First-principles data

[r2SCAN on r2SCAN+rVV10 geometries] hydroxylated m-HfO2(-111) termination (per nm²: 2.3 terminal OH, 2.3 μ-OH, 2.3 H2O), C atom (in C2H7N, which has no bond to the surface; bonded to 3 H and N; one of 2 alike) of reacted Hf(NMe2)4 (split into C6H19HfN3 (with H from the slab, on Hf and O) and C2H7N (with H from the slab, with no bond to the surface)), coverage 0.76 per nm² (remark: other products may be lower): Bader charge of C (ground state) = 0.38 e, Bader charge of C (with the core hole, counting its charge) = -0.74 e, adsorbate's gain of Bader electrons with the core hole (which overstates the charge transfer) = 0.12, range of the initial-state C 1s shifts over the like atoms (highest less lowest) = 0.09 eV
[r2SCAN+rVV10] α-cristobalite SiO2(101) with 4.9 single silanols per nm², reaction O-Ni(EtCp)* + H2O → O-Ni(OH)* + EtCpH (co-reactant's ligand exchange; following O-H* + Ni(EtCp)2 → O-Ni(EtCp)* + EtCpH; the grafted Ni is bonded to one O and one OH of the surface), 1.63 nm² cell (remark: not checked against measurements): adsorption energy before reaction (negative if bound) = -0.85 eV, reaction energy (from the separated reactants to the separated products) = 0.90 eV, reaction energy (from the separated reactants to the adsorbed products, before desorption) = -0.03 eV, desorption energy of the gaseous product = 0.93 eV